Calculated properties

[PBEsol] NiCo₃Rh₂Ti₂ (space group Fmmm): formation energy = -0.4 eV per atom